With rev-vdW-DF2, we obtain for the surface reaction SiH2I2_ad → SiHI2_ad + H_ad on Si-terminated MoSi2(112) (tetragonal phase) in the presence of 12.1 coadsorbed O per nm² (periodic surface cell of 1.24 square nanometres) (remark: this method missed its lab check on clean surfaces' barriers; the layer has a lower arrangement that the search missed; the surface itself rearranges; may include a further rebuilding of the surface) a TS energy vs. gas-phase reactant of 0.35 eV. Calculations on one excess Ge atom in hydrogenated a-SiN at 20 at.% H (in charge state +1, EF = (E_VBM + E_CBM)/2, averaged over the most favourable site per cell) with PBEsol on r2SCAN geometries (remark: not checked against measurements; the glass is a bond-switching model; the guest binds to a flaw of the glass in some cells) yield a solution energy relative to bulk Ge of 2.41 eV and a solution energy with a gas-phase Ge atom as reference of -1.74 eV.